Computed values

* nitrogen substituting for oxygen in amorphous InGaZnO4 with a low density of 5.24 g/cm³, O position with first-shell Zn at 2.02, 2.04 Å and In at 2.22, 2.23 Å in the undefected host, E_F at the CB minimum, (1/2)N2 and (1/2)O2 as energy references: HSE06 (relaxed in HSE06) (remark: a learned potential made the glass; not checked against measurements, and a related check on crystals missed; one site in one model) E^f (q = 0) 4.82 eV, E^f (q = -1) 3.51 eV
* cyclo-CH(O)CHCHCHCHCHCHCH adsorbed on Cu(111): optB88-vdW//rev-vdW-DF2 (remark: the same calculation in rev-vdW-DF2 missed its lab check) ΔE_form with H2O, CH4 and H2 gases as the energy reference 9.96 eV
* RhCl(PF3) adsorbed on Rh(111) with an N precoverage of 6.0 nm⁻², 1.01 nm² surface supercell: r²SCAN+rVV10//rev-vdW-DF2 (remark: the same calculation in rev-vdW-DF2 missed its lab check on clean surfaces; the layer has a lower arrangement that the search missed; the slab's lower magnetic state isn't used) ΔE_form, energy zero set by solid Rh and HCl, HF, PH3 and H2 gases -3.29 eV, E_ads − E_ads(clean surface), positive if weaker 0.56 eV
* CNH2/Al3Sc(111) with mixed Al/Sc termination: RPBE//rev-vdW-DF2 (remark: the same calculation in rev-vdW-DF2 missed its lab check) ΔE_form with CH4, NH3 and H2 gases as the energy reference 2.30 eV
* CH3CH2CHC adsorbed on the Si-terminated CoSi2(111) surface: r²SCAN+rVV10//rev-vdW-DF2 (remark: the same calculation in rev-vdW-DF2 missed its lab check) ΔE_f [CH4(g)/H2(g) reference] 4.13 eV
* CCC adsorbed on Ru(10-15) with an O precoverage of 14.8 nm⁻², 1.35 nm² surface supercell: r²SCAN+rVV10//rev-vdW-DF2 (remark: the same calculation in rev-vdW-DF2 missed its lab check on clean surfaces; the layer rearranges into a higher form than its reference, and a lower one may exist; the search may have missed a lower arrangement of the layer) ΔE_f [CH4(g)/H2(g) reference] 8.58 eV, E_ads − E_ads(clean surface), positive if weaker 4.31 eV
* CH2C(CH)O on Pt(111): r²SCAN+rVV10//rev-vdW-DF2 (remark: the same calculation in rev-vdW-DF2 missed its lab check) ΔE_form with CH4, H2O and H2 gases as the energy reference 3.67 eV
* cyclo-C(CHCH)CHCHCHCH adsorbed on Ni(111): RPBE//rev-vdW-DF2 (remark: the same calculation in rev-vdW-DF2 missed its lab check) ΔE_f [CH4(g)/H2(g) reference] 9.14 eV